4H-SiC in P63mc, Zn on Si's site, on the hexagonal site of Si, net spin 1 μB at charge -1 and 0 μB at charge -2 by HISS (remark: from an extrapolated curve; such barriers missed their lab check, and real ones can be far lower) => classical hole-capture energy barrier from the crossing of the configuration-coordinate curves, initial charge -2 0.93 eV
θ-Al2O3 in C2/m, vacancy of Al, on the Al site with 4 O neighbours at a mean 1.77 Å, net spin 1 μB at charge -2 and 0 μB at charge -3 by DD-r2SCAN (remark: an unsure charge correction; from an extrapolated curve; such barriers missed their lab check, and real ones can be far lower) => classical hole-capture energy barrier from the crossing of the configuration-coordinate curves, initial charge -3 0.81 eV
diamond cubic Si, Si_{i}–Ge_{Si} complex, net spin 1 μB at charge +1 and 0 μB at charge 0, in a metastable form at charge 0 by DD-r2SCAN (remark: one charge is never the lowest (negative U); it has rearranged away from the named sites; one vibration describes it poorly; from an extrapolated curve; such barriers missed their lab check, and real ones can be far lower) => classical electron-capture energy barrier from the crossing of the configuration-coordinate curves, initial charge +1 0.19 eV, classical hole-capture energy barrier from the crossing of the configuration-coordinate curves, initial charge 0 0.04 eV
baddeleyite-type HfO2, H_{i}–Mg_{Hf} complex, net spin 1 μB at charge 0 and 0 μB at charge -1 by DD-r2SCAN (remark: one charge is never the lowest (negative U); such barriers missed their lab check, and real ones can be far lower) => classical electron-capture energy barrier from the crossing of the configuration-coordinate curves, initial charge 0 2.22 eV
monoclinic Ga2O3, v_{Ga}–Hf_{Ga} complex, on the Ga site with 4 O neighbours at a mean 1.84 Å and the Ga site with 4 O neighbours at a mean 1.84 Å, net spin 2 μB at charge 0 and 1 μB at charge -1 by HSE (remark: it has rearranged away from the named sites; one charge is never the lowest (negative U); the carrier changes its orbital on the way; from an extrapolated curve; such barriers missed their lab check, and real ones can be far lower) => classical electron-capture energy barrier from the crossing of the configuration-coordinate curves, initial charge 0 0.18 eV
ordered Hf0.5Zr0.5O2 in Pc, Au_{Hf}, net spin 0 μB at charge +1 and 1 μB at charge 0 by r²SCAN (remark: the host also self-traps holes; such barriers missed their lab check, and real ones can be far lower) => classical hole-capture energy barrier from the crossing of the configuration-coordinate curves, initial charge 0 0.04 eV, Marcus activation energy for hole capture by the defect in charge state 0 0.06 eV
bixbyite In2O3, Tc_{In}, on the In site with 6 O neighbours at a mean 2.18 Å, net spin 2 μB at charge +2 and 3 μB at charge +1, in a metastable form at charge +2 by HISS (remark: such barriers missed their lab check, and real ones can be far lower) => classical electron-capture energy barrier from the crossing of the configuration-coordinate curves, initial charge +2 0.49 eV, Marcus electron-capture barrier, q = +2 0.55 eV
wurtzite AlN in P63mc, Ir_{Al}, net spin 1 μB at charge -3 and 0 μB at charge -4 by DD-r2SCAN (remark: an unsure charge correction; such barriers missed their lab check, and real ones can be far lower) => classical electron-capture energy barrier from the crossing of the configuration-coordinate curves, initial charge -3 0.05 eV, Marcus electron-capture barrier, q = -3 0.05 eV
beta-Si3N4 in P63/m, Mg on Si's site next to Ti on Si's site, net spin 1 μB at charge -1 and 0 μB at charge -2 by HSE (remark: from an extrapolated curve; such barriers missed their lab check, and real ones can be far lower) => classical hole-capture energy barrier from the crossing of the configuration-coordinate curves, initial charge -2 0.12 eV, Marcus activation energy for hole capture by the defect in charge state -2 0.07 eV
wurtzite GaN, v_{Ga}–S_{N} complex, net spin 3 μB at charge +1 and 2 μB at charge 0, in a metastable form at charge 0 by HSE (remark: the spin is unsure; the carrier changes its orbital on the way; from an extrapolated curve; such barriers missed their lab check, and real ones can be far lower) => classical electron-capture energy barrier from the crossing of the configuration-coordinate curves, initial charge +1 0.87 eV
wurtzite ZnO in P63mc, Mo on Zn's site, net spin 1 μB at charge +3 and 2 μB at charge +2 by r²SCAN (remark: such barriers missed their lab check, and real ones can be far lower) => classical hole-capture energy barrier from the crossing of the configuration-coordinate curves, initial charge +2 0.08 eV